Computed values

With PET-MAD-S 1.6 (machine-learned potential), we obtain for the WMoAl2N4 (11-20) surface (P3m1) (film 7.5 angstroms in thickness) a surface energy σ of 1.83 J/m^2.

With GGA-PBEsol, we obtain for the BaNiGe (100) surface (Pnma) (film 11.7 angstroms in thickness) a surface energy σ of 0.73 J/m^2.

With PET-OMat-S (machine-learned potential), we obtain for the In3Sn (111) surface (Pm-3m) (film 10.8 angstroms in thickness) a surface energy σ of 0.28 J/m^2.

With HISS, we obtain for the (101) surface of Ta4Nb5Rh (P4/mmm) (9.6 Å film) (remark: doubtful: it includes the strain energy of another functional's geometry) a surface energy σ of 2.76 J/m^2.

Calculations on the (110) surface of MgRhCuSn (F-43m) (6.7 Å film) with r2SCAN+SOC (remark: doubtful: it includes the strain energy of another functional's geometry) yield a surface energy σ of 1.03 J/m^2.

With r²SCAN, we obtain for the V3N2 (0001) surface (R-3c) (film 9.4 angstroms in thickness) a surface energy σ of 2.87 J/m^2.

With r²SCAN, we obtain for the ordered In0.75Ga0.25N (11-20) surface (R-3m) (film 4.8 angstroms in thickness) a surface energy σ of 1.89 J/m^2.

With GGA-PBEsol, we obtain for the (110) surface of SrLa5In4 (P4/mmm) (5.5 Å film) a surface energy σ of 0.75 J/m^2.

With AM05, we obtain for the V2AlN (11-20) surface (P6_3/mmc) (film 7.1 angstroms in thickness) (remark: doubtful: it includes the strain energy of another functional's geometry) a surface energy σ of 2.69 J/m^2.

With GGA-PBEsol, we obtain for the Sc3CoZn2 (110) surface (P4/mmm) (film 6.8 angstroms in thickness) a surface energy σ of 1.52 J/m^2.

With MEAM (force field), we obtain for the Cr2Mn (10-11) surface (P-3m1) (film 9.9 angstroms in thickness) a surface energy σ of 2.33 J/m^2.

Calculations on the (11-20) surface of LaTiNi2Ge2 (P-3m1) (8.2 Å film) with r²SCAN yield a surface energy σ of 1.70 J/m^2.

With HSE03+SOC, we obtain for the Sc2HfIn (110) surface (P4/mmm) (film 9.2 angstroms in thickness) (remark: doubtful: it includes the strain energy of another functional's geometry) a surface energy σ of 1.24 J/m^2.

With AM05, we obtain for the (11-20) surface of Mg2PtSn (P63/mmc) (11.5 Å film) a surface energy σ of 0.98 J/m^2.

With HSE, we obtain for the (10-10) surface of BaGdO3 (R-3c) (3.6 Å film) (remark: doubtful: it includes the strain energy of another functional's geometry) a surface energy σ of 0.59 J/m^2.

With HSE12s, we obtain for the ordered ZrIn0.5Al0.5 (100) surface (I-4m2) (film 8.3 angstroms in thickness) (remark: doubtful: it includes the strain energy of another functional's geometry) a surface energy σ of 1.75 J/m^2.

Calculations on the ordered Sn0.75Ge0.25Se (010) surface (P2/c) (film 16.6 angstroms in thickness) with r²SCAN (remark: doubtful: it includes the strain energy of another functional's geometry) yield a surface energy σ of 0.15 J/m^2.

With HSEsol+SOC, we obtain for the Sc5Bi (100) surface (Cmmm) (film 8.9 angstroms in thickness) (remark: doubtful: it includes the strain energy of another functional's geometry) a surface energy σ of 1.07 J/m^2.

Calculations on the Ga2BN3 (100) surface (Imm2) (film 5.9 angstroms in thickness) with vdW-DF2 (remark: doubtful: it includes the strain energy of another functional's geometry) yield a surface energy σ of 1.36 J/m^2.

Calculations on the (110) surface of KNa2P (Fm-3m) (7.6 Å film) with GGA-PBEsol yield a surface energy σ of 0.46 J/m^2.

Calculations on the Cs2SnBr4I2 (100) surface (I4/mmm) (film 4.0 angstroms in thickness) with PET-OMat-S+D3(BJ) (machine-learned potential) yield a surface energy σ of 0.15 J/m^2.

Calculations on the Cd2P3I (010) surface (C2/c) (film 9.3 angstroms in thickness) with r2SCAN+D3(BJ)+SOC (remark: doubtful: it includes the strain energy of another functional's geometry) yield a surface energy σ of 0.93 J/m^2.

With r2SCAN+rVV10, we obtain for the MgSc2Sn2 (100) surface (P4/mbm) (film 3.7 angstroms in thickness) a surface energy σ of 1.32 J/m^2.

With PET-OMAD-S (machine-learned potential), we obtain for the LaGaAl3 (100) surface (I4mm) (film 6.4 angstroms in thickness) a surface energy σ of 0.83 J/m^2.